DFT results

When BaMg₂As₂ [Pnma] is calculated with r2SCAN+rVV10, the shortest Mg–As distance is 2.61 Å and the shortest Ba–As distance is 3.37 Å. We ran r2SCAN shifted to the HSE06 gap on K₂Ag₄S₃ [C2/m] and found that its calculated optical absorption onset relative to E_g is 0.03 eV, its lowest photon energy with direct absorption coefficient α_dir ≥ 10 μm⁻¹ is 2.16 eV, its direct absorption coefficient at 589 nm is 9.2 per μm and its theoretical maximum power conversion efficiency of a 0.5 μm thick solar cell from direct absorption is 26.1 %.